Computed values

compound, symmetry, system, method, quadrupole coupling eQVzz/h of ¹¹B [MHz], field-gradient asymmetry η, net spin on the atom (in its Voronoi cell) [electrons], net s spin on the atom (in its PAW sphere) [electrons], net p spin on the atom (in its PAW sphere) [electrons]
BN, F-43m, "Co on B's site, charge +1, spin 1/2, about Cs symmetry, nucleus: B with 4 N at 1.55 to 1.56 Å, 2.65 Å from the atom with the most spin, mean of 2 alike", HSE06, 0.40, 0.47, 0.007, 0.001, 0.004